Within r2SCAN+rVV10//rev-vdW-DF2, MoCp(CO)2(NO) adsorbed on Mo(111) (remark: the same calculation in rev-vdW-DF2 missed its lab check) is found to have an adsorption energy ΔE_ads (exothermic negative) of -6.23 eV and an energy of formation from Mo(s), CH4(g), H2O(g), NH3(g) and H2(g) of 7.21 eV.
Within PBEsol, wurtzite Al0.83Sc0.17N with 4.17% Gd on the cation sublattice (fully relaxed Al38Sc8Gd2N48 supercell, one special quasi-random structure) (remark: the same calculation in r2SCAN+rVV10 missed its lab check) is found to have an ε_xx^∞ (x ⊥ c) of 5.19 and a high-frequency relative permittivity ε_∞ along c of 5.39.
The etch step (*N)2(*NH)SiF + HCl(g) + NH3(g) → (*N)2SiClF···*NH2 + NH3(g) (HCl adding across the Si-N back bond (to *NH), with NH3 as the proton's relay) on NH2/NH-terminated β-Si3N4(0001) (6.0 NH2/nm², 6.0 NH/nm²) (computational cell spanning 1.50 nm² in the surface plane) was studied in RPBE//r2SCAN+rVV10 (remark: not checked against measurements), where its ΔE (separated reactants → separated products) equals 1.46 eV, its reaction energy ΔE_r (free reactants to adsorbed products, desorption excluded) equals 1.34 eV and its E_des of the gaseous product equals 0.12 eV.
An O atom (bonded to 2 In and 2 Ga; 2.99 Å from the defect) at an O vacancy holding one H (charge -1; as H on metal; the missing O was bonded to 1 In and 3 Ga; nearest metals Ga at 1.5 Å, Ga at 2.1 Å, Ga at 2.1 Å, In at 2.3 Å and In at 3.5 Å) in amorphous In-Ga oxide (In:Ga = 1:5) was studied in HSE06 on r2SCAN geometries (remark: such values missed their lab check; a learned potential made the glass; metals trap two of the electrons, and in HSE06 such forms are almost never as stable as charge +1), where its ¹⁷O quadrupole coupling constant (C_Q) equals 3.98 MHz.
single Bi atom on suspended single-layer 1H-MoSe2 with one V_Se in the top face (adsorbed from below) was studied in r2SCAN+rVV10 (remark: this method missed its lab check), where its z coordinate relative to the sheet's mid-plane equals -4.70 angstrom.
Within r2SCAN + T-matrix and Boltzmann transport, H on As's site in zinc-blende GaAs [F-43m] (charge +2, H relaxed off the site, no free-carrier scattering) (remark: this method missed its lab check on dopants that give free carriers; the defect's scattering is probably a little low; rough, as an atom is too loosely held to be harmonic) is found to have a lattice thermal conductivity at 300 K for a defect concentration of 1 × 10¹⁷ cm⁻³ of 42.4 W/(m·K), a phonon heat conductivity for 1 × 10¹⁸ defects per cubic centimetre at 300 K of 40.6 W/(m·K), a lattice thermal conductivity (LTC) with 1 × 10^19 defects/cm^3 at T = 300 K of 31.1 W/(m·K), a lattice thermal conductivity at 300 K for a defect concentration of 1 × 10²⁰ cm⁻³ of 14.0 W/(m·K) and a κ_lat(300 K) at a defect concentration of 1×10²¹ cm⁻³ of 4.55 W/(m·K).
removal of one neutral chlorine atom from RuF2Cl2⁺ in vacuum to leave RuF2Cl⁺ was studied in ωB97M-V//ωB97X-D3(BJ) (remark: not checked against measurements; a ground state's spin is unsure), where its dissociation energy D_0 equals 2.21 eV.
Within ωB97M-V/SMD//B3LYP-D4 with no outer waters, the solution-phase equilibrium C7H5O2⁻ + [Zn(H2O)6]²⁺ ⇌ [Zn(C7H5O2)(H2O)5]⁺ + H2O (solvent: water) (ligand, in any protonation state: benzoate) (remark: this method missed its lab check; the method's mean absolute error on like measurements is 8.1 log units) is found to have a log₁₀ K_bind (25 °C) of 6.1 and a standard free energy of reaction (ΔG°_r, 25 °C) of -35.0 kJ/mol.
Imidazole adsorbed on amorphous Al2O3 with 7.2 OH/nm² (cell footprint 1.11 nm²) was studied in HSE06-D3(BJ)//r2SCAN+rVV10 (remark: not checked against measurements; one patch of a glass that a learned potential made; the slab has a lower form), where its non-dissociative adsorption energy (negative if bound) equals -1.52 eV.
A vacancy of Ti next to interstitial H in tetragonal SrTiO3 [I4/mcm] (charge -3) was studied in r²SCAN (remark: such values missed their lab check, which had only other elements), where its initial-state Sr 3d BE shift vs. the perfect crystal (avg. of 2 atoms, 3.0 Å from defect center) equals 0.03 eV, its initial-state Sr 3d BE shift vs. the perfect crystal (avg. of 2 atoms, 3.1 Å from defect center) equals 0.01 eV, its initial-state shift in Ti 2p core-electron binding energy (ΔCEBE) from its perfect-crystal value, for a single atom 3.4 Å from the defect center equals 0.00 eV, its initial-state Sr 3d BE shift vs. the perfect crystal (avg. of 4 atoms, 3.5 Å from defect center) equals 0.03 eV, its initial-state shift in Ti 2p core-electron binding energy (ΔCEBE) from its perfect-crystal value, for a single atom 3.8 Å from the defect center equals -0.58 eV and its initial-state ΔE_B(Ti 2p) w.r.t. perfect crystal (avg. of 2 atoms at r = 3.9 Å from defect center, lower-valued of 2 site types at this r) equals -0.64 eV.
Within ωB97M-V//ωB97X-D3(BJ), gaseous AlCl(NEtMe) (name: chloro(ethylmethylamido)aluminium) is found to have an E(cation, rearranged minimum) − E(cation, neutral geometry) of -1.27 eV and a ΔE_relax (anion, neutral geometry → anion geometry) of -0.58 eV.
Within harmonic transition-state theory on RPBE//rev-vdW-DF2, the splitting of surface-bound SiHCl3 into surface-bound SiHCl2 and Cl on the Ni/Si-terminated (111) face of NiSi already carrying 2.6 adsorbed silicon atoms per square nanometer (1.16 nm² of surface per periodic cell) is found to have a log10 of the reverse rate constant in s⁻¹ at 300 °C, per site at unit coverages of -6.2 and a log10 of the fraction of gas-phase collisions with the surface that lead to reaction at 300 °C of -18.3.
Within ωB97M-V//ωB97X-D3(BJ), gaseous CClBrI (name: bromochloroiodomethyl radical) is found to have an IP_ad of 7.73 eV.
Within scalar-relativistic LDA, an isolated pair of neutral Pd and Os atoms (lowest electronic state found, relative to the separate atoms) (remark: not checked against measurements) is found to have an interatomic potential at 0.9 Å of 405.2 eV and an interatomic potential at 1 Å of 243.1 eV.
Within HSE06, a germanium substitutional on hafnium in hafnium zirconate [Pc, monoclinic] (polar orthorhombic phase, Hf and Zr in alternate (001) planes, charge +1, spin 1/2, about C1 symmetry, nucleus: Zr with 7 O at 2.01 to 2.39 Å, 2.39 Å from the atom with the most spin) (remark: the isotropic part is numerically unsure by about 3 MHz; the isotropic part lacks core polarization) is found to have a ⁹¹Zr hyperfine interaction tensor eigenvalue closest to zero of 3.11 MHz, a zirconium-91 principal hyperfine coupling (intermediate in magnitude) of 4.24 MHz and a zirconium-91 principal hyperfine coupling (largest in magnitude) of 4.48 MHz.
Within PBE0-D3(BJ)/SMD//B3LYP-D4, Si nitride Si-N bond cleavage by HF + H3O⁺ (Si(NH2)F2-NHSiH3 cluster, water as solvent) (associative mechanism, 3 additional explicit waters, preformed etchant complex at 1 mol/L) (remark: this method missed its lab check) is found to have a ΔG of the reactant complex vs. separated reactants (25 °C) of 13.8 kJ/mol, an activation free energy ΔG‡ from the isolated reactants to TS1 at 25 °C (H transfer with formation of the Si-O bond) of 28.4 kJ/mol, a relative Gibbs energy of intermediate 1 (adduct, 25 °C, separated reactants = 0) of -18.8 kJ/mol, a G_rel of the 2nd TS (3 H transfers, T = 25 °C, zero at isolated reactants) of -17.0 kJ/mol, a Gibbs energy ΔG of the 2nd intermediate (addition complex) relative to the infinitely separated reactants at 25 °C of -23.2 kJ/mol and a G_rel of the 3rd TS (H transfer, T = 25 °C, zero at separated reactants) of -21.9 kJ/mol.